With rev-vdW-DF2, we obtain for In4Ga2Se5S (P3m1) (at 2 GPa) a calculated electronic band gap of 0.27 eV.
Calculations on ordered Zn₀.₂₅Hg₀.₇₅Te (Amm2, No. 38) with vdW-DF yield an average volume per atom of 37.8 Å3/atom.
With r²SCAN+D3(BJ), we obtain for TeO₂H₂ (P4/mmm, No. 123) (remark: doubtful: two programs disagree under rev-vdW-DF2) an average volume per atom of 21.4 Å3/atom.
Calculations on Co₅W (Cmmm, No. 65) (-1.2% (001) biaxial strain) with EAM (force field) (remark: doubtful: it relaxed to a cell whose proportions differ from the given one's by over 8%) yield an average volume per atom of 11.9 Å3/atom.
With r²SCAN+D3(BJ), we obtain for C₈O₄Te₂ (Pnnm, No. 58) (+1% (001) biaxial strain) a lowest zone-center optical phonon frequency (negative if imaginary) of 20.16 cm⁻¹.
Calculations on Sn₂TaS₆ (R3̄, No. 148) (+2.25% shear deformation between [112̄0] and [0001]) with DFT (LDA) yield a calculated electronic band gap of 0.00 eV.
Calculations on CrO2Cl2 (P21) (at 0.5 GPa) with HSE06+D3 yield an average volume per atom of 21.6 Å3/atom.
Calculations on Pb₂AcNaS₄ (Cccm, No. 66) with PET-OMat-S+D3(BJ) (machine-learned potential) yield a polycrystalline transverse sound velocity of 2.051 km/s and a Θ_D (elastic) of 230.0 K.
With MS1, we obtain for Ni₃CrSe₂S₂ (Cmm2, No. 35) (remark: doubtful: it includes the strain energy of another functional's geometry) a ΔH_f of -0.33 eV per atom.
With DFT (PBEsol), we obtain for NiLaBaSbO₆ (Cm, No. 8) (8 GPa) a largest atomic spin magnetic moment of 1.533 μ_B.
With DFT (r2SCAN), we obtain for CoLaSi (P4/nmm, No. 129) a net magnetization of 0.11 Bohr magnetons per atom.
Calculations on C8H4N2 (P21/c) (at 4.5 GPa) with DFT (r2SCAN) yield a calculated electronic band gap of 2.99 eV.
Calculations on CuTlTe2 (I-42d) with PET-MAD-S 1.6 (machine-learned potential) yield an elastic modulus C44 of 27.07 GPa, a Poisson's ratio (Hill) of 0.320, a polycrystalline longitudinal sound velocity of 3.182 km/s, a polycrystalline transverse sound velocity of 1.636 km/s and a Θ_D (elastic) of 172.9 K.
With DFT (PBEsol), we obtain for TiCuB (P-3m1) (-1.5% biaxial strain in the (0001) plane) (remark: doubtful: the average over energy may be far from the value at the Fermi level itself, and can even change the other way) a DOS near E_F (about ±0.2 eV) of 0.522 states/eV per atom.
Calculations on PbHfSr₂Se₆ (P4mm, No. 99) with optPBE-vdW yield an average volume per atom of 31.7 Å3/atom.
Calculations on In₂Mn₆N (P4/mmm, No. 123) with DFT (PBEsol) yield a DOS near E_F (about ±0.2 eV) of 0.989 states/eV per atom, a near-E_F spin polarization of -17.01 % and a largest atomic spin magnetic moment of 2.052 μ_B.
With DFT (PBEsol), we obtain for Mg2Cd2ZnO5 (Cm) a ρ_calc of 5.186 g/cm3, a nearest-neighbor distance averaged over all atoms of 2.012 Å, a lattice constant a of 11.23 Å, a unit-cell parameter b of 3.343 Å, a unit-cell edge length c of 8.244 Å and a conventional-cell β of 119.9 °.
With BEEF-vdW, we obtain for Co2Pt (Cm) an average volume per atom of 12.9 Å3/atom.
With DFT (r2SCAN), we obtain for MoBa₃N₃ (Cmcm, No. 63) a DOS near E_F (about ±0.4 eV) of 0.390 states/eV per atom.
Calculations on ZrSi₆C₃Ge₄ (Imm2, No. 44) with DFT (LDA) yield a DOS near E_F (about ±0.4 eV) of 0.286 states/eV per atom.
Calculations on Ni6BBi2 (Fm-3m) (-0.5% uniaxial strain along [110]) with DFT (r2SCAN) yield a DOS near E_F (about ±0.2 eV) of 0.786 states/eV per atom, a strain energy per atom of 0.028 meV per atom and a uniaxial stress (tension positive) of -0.245 GPa.
Calculations on CoMn₂S₂O₄ (Cm, No. 8) (under uniaxial strain of -1.6% in the [010] direction) with r²SCAN+rVV10 yield a net magnetization of 0.72 Bohr magnetons per atom.
Calculations on TiHf₃S₂Se₆ (P3m1, No. 156) with r²SCAN+D3(BJ) yield a ΔH_f of -1.56 eV per atom.
With hybrid DFT (HSE06), we obtain for Ir₆CrV (P4/mmm, No. 123) a DOS near E_F (about ±0.2 eV) of 0.469 states/eV per atom, a near-E_F spin polarization of 39.74 % and a largest atomic spin magnetic moment of 2.803 μ_B.